DFT results

Formula & Space group & Functional & Volume [Å³ per atom] \\
\hline
HfZrTa$_{2}$Sn$_{2}$ & Fmm2, orthorhombic & HSE & 21 \\